Calculated properties

With r2SCAN+rVV10, we obtain for silicon-carbon-oxygen-hydrogen glass (11 at.% Si, 56 at.% C, 5 at.% O and 28 at.% H, density 1.690 g/cm³) (remark: a learned potential made the glass) a 300 K min. thermal conductivity (Cahill-Pohl) of 1.4 W/mK, a Cahill-Pohl minimum thermal conductivity at high temperature of 1.7 W/mK, a longitudinal acoustic (LA) sound velocity vLA of 6.92 km s⁻¹ and a vT of 3.96 km s⁻¹.
With r2SCAN+rVV10, we obtain for germanium-arsenic-selenium glass (32 at.% Ge, 29 at.% As and 39 at.% Se) (remark: a learned potential made the glass; its conductivities tend to be high) a 300 K min. thermal conductivity (Cahill-Pohl) of 0.36 W/mK, a Cahill-Pohl minimum thermal conductivity at high temperature of 0.37 W/mK, a longitudinal acoustic (LA) sound velocity vLA of 2.82 km s⁻¹ and a vT of 1.56 km s⁻¹.
With r2SCAN+rVV10, we obtain for arsenic-tellurium-selenium-sulfur glass (16 at.% As, 10 at.% Te, 48 at.% Se and 26 at.% S) (remark: a learned potential made the glass; its conductivities tend to be high) a 300 K min. thermal conductivity (Cahill-Pohl) of 0.25 W/mK, a Cahill-Pohl minimum thermal conductivity at high temperature of 0.25 W/mK, a longitudinal acoustic (LA) sound velocity vLA of 2.10 km s⁻¹ and a vT of 1.10 km s⁻¹.
Calculations on Zr₂₉.₁Bi₃Ti₁.₇O₆₆.₂ glass with r2SCAN+rVV10 (remark: a learned potential made the glass) yield a 300 K min. thermal conductivity (Cahill-Pohl) of 1.0 W/mK, a Cahill-Pohl minimum thermal conductivity at high temperature of 1.2 W/mK, a longitudinal acoustic (LA) sound velocity vLA of 5.59 km s⁻¹ and a vT of 2.85 km s⁻¹.
Calculations on Zr₁₁.₄Hf₉.₃Y₇.₃Ti₆.₆O₆₅.₅ glass with r2SCAN+rVV10 (remark: a learned potential made the glass) yield a 300 K min. thermal conductivity (Cahill-Pohl) of 1.0 W/mK, a Cahill-Pohl minimum thermal conductivity at high temperature of 1.2 W/mK, a longitudinal acoustic (LA) sound velocity vLA of 5.46 km s⁻¹ and a vT of 2.86 km s⁻¹.
Calculations on (Zr₀.₉Ge₀.₀₅Te₀.₀₅)O₂ glass with r2SCAN+rVV10 (remark: a learned potential made the glass) yield a 300 K min. thermal conductivity (Cahill-Pohl) of 1.1 W/mK, a Cahill-Pohl minimum thermal conductivity at high temperature of 1.2 W/mK, a longitudinal acoustic (LA) sound velocity vLA of 5.89 km s⁻¹ and a vT of 3.05 km s⁻¹.
With r2SCAN+rVV10, we obtain for amorphous Al76Hf17Si7 oxynitride with 8% N (remark: a learned potential made the glass) a 300 K min. thermal conductivity (Cahill-Pohl) of 1.3 W/mK, a Cahill-Pohl minimum thermal conductivity at high temperature of 1.6 W/mK, a longitudinal acoustic (LA) sound velocity vLA of 6.80 km s⁻¹ and a vT of 3.77 km s⁻¹.
Calculations on In₂₄.₃Hf₉Zr₄.₁O₆₂.₆ glass with r2SCAN+rVV10 (remark: a learned potential made the glass) yield a 300 K min. thermal conductivity (Cahill-Pohl) of 0.88 W/mK, a Cahill-Pohl minimum thermal conductivity at high temperature of 0.97 W/mK, a longitudinal acoustic (LA) sound velocity vLA of 4.81 km s⁻¹ and a vT of 2.43 km s⁻¹.
Calculations on amorphous Ti91Al9 oxide with r2SCAN+rVV10 (remark: a learned potential made the glass) yield a 300 K min. thermal conductivity (Cahill-Pohl) of 1.3 W/mK, a Cahill-Pohl minimum thermal conductivity at high temperature of 1.6 W/mK, a longitudinal acoustic (LA) sound velocity vLA of 6.69 km s⁻¹ and a vT of 3.61 km s⁻¹.
With r2SCAN+rVV10, we obtain for antimony-sulfur glass (27 at.% Sb and 73 at.% S) (remark: a learned potential made the glass; its conductivities tend to be high) a 300 K min. thermal conductivity (Cahill-Pohl) of 0.33 W/mK, a Cahill-Pohl minimum thermal conductivity at high temperature of 0.33 W/mK, a longitudinal acoustic (LA) sound velocity vLA of 2.56 km s⁻¹ and a vT of 1.41 km s⁻¹.
With r2SCAN+rVV10, we obtain for Hf₂₁.₄Y₁₄.₃O₆₄.₃ glass (remark: a learned potential made the glass) a 300 K min. thermal conductivity (Cahill-Pohl) of 0.89 W/mK, a Cahill-Pohl minimum thermal conductivity at high temperature of 0.98 W/mK, a longitudinal acoustic (LA) sound velocity vLA of 4.84 km s⁻¹ and a vT of 2.44 km s⁻¹.
With r2SCAN+rVV10, we obtain for amorphous Ga17Te77Se6 (remark: a learned potential made the glass; its conductivities tend to be high) a 300 K min. thermal conductivity (Cahill-Pohl) of 0.25 W/mK, a Cahill-Pohl minimum thermal conductivity at high temperature of 0.25 W/mK, a longitudinal acoustic (LA) sound velocity vLA of 2.26 km s⁻¹ and a vT of 1.25 km s⁻¹.